compound, space group, method, result
AlCoZr4, P4/mcc, r2SCAN, closest Zr–Co contact distance 2.71 Å; smallest aluminum–aluminum separation d_min 2.72 Å
Ga4Ir5Nb, P4/mmm, r2SCAN, closest Ir–Ga contact distance 2.59 Å; closest Nb–Ir contact distance 2.83 Å
InAuSm, P-62m, r2SCAN, closest Au–In contact distance 2.84 Å; closest Sm–Au contact distance 3.11 Å
Ir3Mn, Cmmm, r2SCAN, smallest iridium–iridium separation d_min 2.70 Å; closest Mn–Ir contact distance 2.70 Å
CuZnS2O8, P2_1/c, r2SCAN, closest S–O contact distance 1.46 Å; closest Cu–O contact distance 1.91 Å; closest Zn–O contact distance 2.01 Å
SrMg3Cu2, P6/mmm, r2SCAN, closest Mg–Cu contact distance 2.74 Å; closest Sr–Cu contact distance 3.46 Å
OsRuCa2O6, P2_1/m, r2SCAN, closest Os–O contact distance 1.97 Å; closest Ru–O contact distance 1.98 Å; closest Ca–O contact distance 2.30 Å
Co2Mn8C, Pmmm, r2SCAN, closest Mn–C contact distance 2.02 Å; closest Mn–Co contact distance 2.53 Å; smallest manganese–manganese separation d_min 2.53 Å
Ca3La2Sn4, P21/c, r2SCAN, smallest tin–tin separation d_min 2.91 Å; closest Ca–Sn contact distance 3.15 Å; closest La–Sn contact distance 3.33 Å
ZnIrMg2, Pmmn, r2SCAN, closest Mg–Zn contact distance 2.69 Å; closest Ir–Zn contact distance 2.73 Å
IrVTa2, Fm-3m, r2SCAN, closest Ta–Ir contact distance 2.73 Å; closest Ta–V contact distance 2.73 Å
GaZn3La, I4mm, r2SCAN, closest Zn–Ga contact distance 2.49 Å; smallest zinc–zinc separation d_min 2.54 Å; closest La–Ga contact distance 3.28 Å
MnGeI4, C2/m, r2SCAN+U+rVV10, closest Mn–I contact distance 2.92 Å; closest Ge–I contact distance 2.99 Å
Na3MnPu2Se6, C2/m, r2SCAN+rVV10, closest Mn–Se contact distance 2.75 Å; closest Pu–Se contact distance 2.86 Å; closest Na–Se contact distance 2.97 Å
BaCdCl4, P4/nbm, r2SCAN+rVV10, closest Cd–Cl contact distance 2.50 Å; closest Ba–Cl contact distance 3.14 Å
TiLuF6, Immm, r2SCAN+U, closest Ti–F contact distance 1.97 Å; closest Lu–F contact distance 2.12 Å